First-principles data

Task: estimate the rMS-RPBEl result for neutral antisite Au on the Ge sublattice in tetragonal CaAu2GaGe [P4/nmm, no. 129] (30-atom cell).
Answer: average DOS within approximately ±0.4 eV of the Fermi level 0.403 states/eV per atom

Q: What does rVV10 give for neutral interstitial Sn in triclinic Sn3Ge2Se10 [P-1, no. 2] (30-atom cell)?
A: The average DOS within approximately ±0.4 eV of the Fermi level is 0.298 states/eV per atom.

Task: estimate the PBEsol result for a Ti-for-Lu substitution (8-fold site) in hexagonal Lu5Sn3 [P63/mcm, no. 193] (5% Ti).
Answer: average DOS within approximately ±0.4 eV of the Fermi level 0.610 states/eV per atom, spin polarisation near the Fermi level 4.02 % and net spin magnetic moment per cell 1.169 μB

Task: estimate the HSEsol result for a neutral vacant Co site (site 3 of 13) in monoclinic Co13Pd [Cm, no. 8] (42-atom cell) (remark: doubtful: the run may have ended in a false, metastable or unconverged electronic or spin state).
Answer: average DOS within approximately ±0.4 eV of the Fermi level 0.313 states/eV per atom, spin polarisation near the Fermi level -41.31 %, net spin magnetic moment per cell 74.02 μB and largest single-site spin moment (m_max) 2.147 μB

Q: What does OFR2 give for neutral antisite Li on the Re sublattice in LiNbO3-type LiReO3 (40-atom cell)?
A: The average DOS within approximately ±0.4 eV of the Fermi level is 0.356 states/eV per atom.

Q: What does r²SCAN give for a neutral Pd-on-Ge antisite in La2Pd5Ge2 [P4/mmm] (36-atom cell)?
A: The average DOS within approximately ±0.4 eV of the Fermi level is 0.409 states/eV per atom.

Q: What does HSE12s give for trigonal Pt4PdCu7 [P-3m1, no. 164]?
A: The average DOS within approximately ±0.4 eV of the Fermi level is 0.281 states/eV per atom, the GH is 65.91 GPa, the polycrystalline Young's modulus (Hill) is 175.3 GPa, the c11 is 305.5 GPa, the c12 is 111.5 GPa and the c13 is 113.1 GPa.

Task: estimate the rVV10 result for hexagonal niobium ditelluride [P63/mmc, no. 194].
Answer: average DOS within approximately ±0.4 eV of the Fermi level 0.700 states/eV per atom

Q: What does HSE06 give for a Zn-for-Ti substitution in A15 Ti3Ir (16.7% Zn)?
A: The average DOS within approximately ±0.4 eV of the Fermi level is 0.729 states/eV per atom.

Q: What does PBEsol give for an Au-for-Rh substitution in rhombohedral Mg3YRhNi7 [R3m, no. 160] (1 in 4)?
A: The average DOS within approximately ±0.4 eV of the Fermi level is 0.911 states/eV per atom.

Task: estimate the HSE12s result for orthorhombic Y2IrRh3Ge4 [C222, no. 21].
Answer: average DOS within approximately ±0.4 eV of the Fermi level 0.311 states/eV per atom

Q: What does LDA give for trigonal Mg6Rh2Pt [P-3m1, no. 164]?
A: The average DOS within approximately ±0.4 eV of the Fermi level is 0.337 states/eV per atom.

Q: What does r²SCAN give for a Cu-for-Ag substitution in monoclinic La6AuAg [C2/m, no. 12] (1 in 4)?
A: The average DOS within approximately ±0.4 eV of the Fermi level is 1.126 states/eV per atom.

Q: What does v2-sregTM give for a N-for-C substitution (site 2 of 2) in Ti5Al2C3 MAX phase (11.1% N)?
A: The average DOS within approximately ±0.4 eV of the Fermi level is 0.345 states/eV per atom.

Task: estimate the PBEsol result for monoclinic MnFeCo3Ni3 [C2/m, no. 12].
Answer: average DOS within approximately ±0.4 eV of the Fermi level 1.218 states/eV per atom, spin polarisation near the Fermi level -6.49 % and largest single-site spin moment (m_max) 2.704 μB

Q: What does PBEsol give for W4Re3MoSn4 [Amm2]?
A: The average DOS within approximately ±0.4 eV of the Fermi level is 0.418 states/eV per atom, the GH is 88.12 GPa, the polycrystalline Young's modulus (Hill) is 225.9 GPa, the frequency of the highest optical mode at Γ in the computed cell is 239.5 cm⁻¹, the enthalpy of mixing ΔH_mix from the I4/mmm end members WMoSn and WReSn is -8.060 meV atom⁻¹ and the isotropic Poisson ratio (VRH) is 0.282.

Task: estimate the optB86b-vdW result for ZrTiTe4 [P2/m].
Answer: average DOS within approximately ±0.4 eV of the Fermi level 0.476 states/eV per atom

Q: What does r²SCAN give for a Pt-for-Ti substitution in tetragonal TiAu2 [I4/mmm, no. 139] (1 in 9)?
A: The average DOS within approximately ±0.4 eV of the Fermi level is 0.606 states/eV per atom, the spin polarisation near the Fermi level is 19.46 %, the net spin magnetic moment per cell is 3.441 μB and the largest single-site spin moment (m_max) is 0.648 μB.

Task: estimate the r²SCAN result for a Li-for-Ag substitution (site 2 of 4) in tetragonal Ag5Al3 [I4mm, no. 107] (20% Li).
Answer: average DOS within approximately ±0.4 eV of the Fermi level 0.237 states/eV per atom

Q: What does LDA give for 1T-vanadium diselenide [P-3m1, no. 164]?
A: The average DOS within approximately ±0.4 eV of the Fermi level is 0.739 states/eV per atom, the spin polarisation near the Fermi level is 15.56 % and the largest single-site spin moment (m_max) is 0.682 μB.

Q: What does MGGAC give for Cl substituting for Se (site 2 of 2) in NbW3S6Se2 [P3m1] (1 in 8)?
A: The average DOS within approximately ±0.4 eV of the Fermi level is 0.286 states/eV per atom.

Q: What does LDA give for neutral antisite W on the Ta sublattice (site 1 of 2) in orthorhombic Ta2NbWS8 [Pmm2, no. 25] (24-atom cell)?
A: The average DOS within approximately ±0.4 eV of the Fermi level is 0.527 states/eV per atom.

Task: estimate the HSE06 result for tetragonal Ca2CuGa3Al4 [P-4m2, no. 115].
Answer: average DOS within approximately ±0.4 eV of the Fermi level 0.219 states/eV per atom

Q: What does HSE06 give for a two-dimensional (2D) nanosheet of NbSn2S6?
A: The average DOS within approximately ±0.4 eV of the Fermi level is 0.169 states/eV per atom.

Q: What does PBEsol give for tetragonal Ge3C2 [I-4m2, no. 119]?
A: The average DOS within approximately ±0.4 eV of the Fermi level is 0.159 states/eV per atom.

Q: What does HSE12s give for tetragonal PtNi2Cu3Al6 [I4mm, no. 107]?
A: The average DOS within approximately ±0.4 eV of the Fermi level is 0.196 states/eV per atom, the GH is 67.91 GPa, the polycrystalline Young's modulus (Hill) is 176.4 GPa, the c11 is 263.5 GPa, the c12 is 49.44 GPa and the c13 is 123.8 GPa.

Task: estimate the WC result for neutral antisite Zr on the Rh sublattice (site 3 of 3) in tetragonal La2ZrRh4Sb3 [P-4m2, no. 115] (30-atom cell).
Answer: average DOS within approximately ±0.4 eV of the Fermi level 0.785 states/eV per atom

Q: What does PBEsol+SOC give for cubic BaSrUCoO6 [F-43m, no. 216] (remark: doubtful)?
A: The average DOS within approximately ±0.4 eV of the Fermi level is 0.532 states/eV per atom.

Task: estimate the r²SCAN result for tetragonal FeAlGe [I4mm, no. 107].
Answer: average DOS within approximately ±0.4 eV of the Fermi level 0.179 states/eV per atom, spin polarisation near the Fermi level 87.53 % and largest single-site spin moment (m_max) 1.310 μB

Task: estimate the PBEsol result for an As-for-Ge substitution (site 3 of 3) in orthorhombic ZrCo6Ge6 [Immm, no. 71] (1 in 12).
Answer: average DOS within approximately ±0.4 eV of the Fermi level 0.710 states/eV per atom

Q: What does r2SCAN+rVV10 give for an In-for-Pd substitution (site 4 of 5) in tetragonal ScZr3Pd12 [P4/mmm, no. 123] (1 in 24)?
A: The average DOS within approximately ±0.4 eV of the Fermi level is 0.420 states/eV per atom.

Q: What does MS1 give for rhombohedral Ta8CuN9 [R3m, no. 160] (far pair)?
A: The average DOS within approximately ±0.4 eV of the Fermi level is 0.262 states/eV per atom.